{"compound": "hcp K", "method": "PBEsol", "remark": "doubtful", "energy relative to the bcc structure [meV/atom]": -7.39}
{"compound": "Na", "space_group": "C2/m", "method": "WC", "remark": "doubtful: it includes the strain energy of another functional's geometry", "energy relative to the bcc structure [meV/atom]": -1.40}